r2SCAN+rVV10 predicts that CuIn2Se3S [P1] has a unscreened plasma energy of free electrons of 2.49 eV, a least unscreened plasma energy over polarisations of 2.32 eV, a lowest plasmon of 1.31 eV, a width of clear window above plasmon of 0.00 eV, a sunlight absorbed by an opaque piece of 72 % and a daylight through a 10 nm film of 84 %.
DFT-r2SCAN gives Pd2Bi [I4/mmm] a unscreened plasma energy of free electrons of 6.82 eV, a lowest plasmon of 15.21 eV, a plasmonic quality −ε1/ε2 at 633 nm of 0.21, a sunlight absorbed by an opaque piece of 36 %, a daylight through a 10 nm film of 28 % and a width of hyperbolic range of 0.00 eV.
DFT-r2SCAN gives Cu4InGe [F-43m] a unscreened plasma energy of free electrons of 6.24 eV, a lowest plasmon of 13.90 eV, a plasmonic quality −ε1/ε2 at 633 nm of 0.75, a sunlight absorbed by an opaque piece of 26 %, a daylight through a 10 nm film of 19 % and a mean interband ε2 from 800 to 2500 nm of 72.
DFT-r2SCAN gives YMg3Zn8 [P3m1] a unscreened plasma energy of free electrons of 4.27 eV, a least unscreened plasma energy over polarisations of 3.83 eV, a lowest plasmon of 12.20 eV, a plasmonic quality −ε1/ε2 at 633 nm of 0.48, a sunlight absorbed by an opaque piece of 29 % and a daylight through a 10 nm film of 14 %.
DFT-r2SCAN predicts that LaMgNi2 [Pnma] has a unscreened plasma energy of free electrons of 2.60 eV, a least unscreened plasma energy over polarisations of 2.43 eV, a lowest plasmon of 11.14 eV, a plasmonic quality −ε1/ε2 at 633 nm of 0.15, a sunlight absorbed by an opaque piece of 39 % and a daylight through a 10 nm film of 22 %.
DFT-r2SCAN predicts that Zr2ZnIn3 [Cmmm] has a unscreened plasma energy of free electrons of 4.25 eV, a least unscreened plasma energy over polarisations of 3.57 eV, a lowest plasmon of 13.58 eV, a sunlight absorbed by an opaque piece of 46 %, a daylight through a 10 nm film of 21 % and a width of hyperbolic range of 0.00 eV.
r2SCAN+rVV10 gives PuBrCl [P3m1] a unscreened plasma energy of free electrons of 0.59 eV, a least unscreened plasma energy over polarisations of 0.31 eV, a lowest plasmon of 12.52 eV, a sunlight absorbed by an opaque piece of 73 %, a daylight through a 10 nm film of 86 % and a width of hyperbolic range of 0.00 eV.
DFT-r2SCAN gives MnCoIrSn [F-43m] a unscreened plasma energy of free electrons of 4.90 eV, a lowest plasmon of 14.29 eV, a sunlight absorbed by an opaque piece of 52 %, a daylight through a 10 nm film of 27 % and a mean interband ε2 from 800 to 2500 nm of 10.
DFT-r2SCAN gives Tm3Cu4Sn4 [Immm] a unscreened plasma energy of free electrons of 3.24 eV, a least unscreened plasma energy over polarisations of 2.59 eV, a lowest plasmon of 14.44 eV, a sunlight absorbed by an opaque piece of 49 %, a daylight through a 10 nm film of 24 % and a width of hyperbolic range of 0.00 eV.
DFT-r2SCAN predicts that ScPd4Ga3 [R-3m] has a unscreened plasma energy of free electrons of 5.56 eV, a least unscreened plasma energy over polarisations of 4.74 eV, a lowest plasmon of 13.39 eV, a plasmonic quality −ε1/ε2 at 633 nm of 0.19, a sunlight absorbed by an opaque piece of 38 % and a daylight through a 10 nm film of 34 %.
DFT-r2SCAN gives SrYMg6 [Amm2] a unscreened plasma energy of free electrons of 3.94 eV, a least unscreened plasma energy over polarisations of 3.84 eV, a lowest plasmon of 10.51 eV, a plasmonic quality −ε1/ε2 at 633 nm of 1.2, a sunlight absorbed by an opaque piece of 29 % and a daylight through a 10 nm film of 37 %.
DFT-r2SCAN gives Ta13W3 [Amm2] a unscreened plasma energy of free electrons of 7.33 eV, a least unscreened plasma energy over polarisations of 7.23 eV, a lowest plasmon of 22.79 eV, a plasmonic quality −ε1/ε2 at 633 nm of 0.03, a sunlight absorbed by an opaque piece of 34 % and a daylight through a 10 nm film of 32 %.